Al diffusion along the coincidence interface of Cu(111) with W(110), matched at 10:8 surface cells, rotated by 5.3°, W strained by -0.3% and -2.3% by RPBE (remark: the same calculation in r2SCAN missed its lab check; an idealized interface) → Al_Cu–V_Cu pair migration barrier along [$\bar{1}$01] 0.81 eV, Al_Cu–V_Cu pair migration barrier along [1$\bar{2}$1] 0.75 eV
grain-boundary diffusion of Al along the Σ11 (332)[1$\bar{1}$0] symmetric tilt boundary of fcc Cu by RPBE (remark: the same calculation in r2SCAN missed its lab check) → Al_Cu–V_Cu pair migration barrier along [1$\bar{1}$0] 0.58 eV, Al_Cu–V_Cu pair migration barrier along [11$\bar{3}$] 0.90 eV, diffusion barrier of the Al interstitial or interstitialcy along [1$\bar{1}$0] 0.53 eV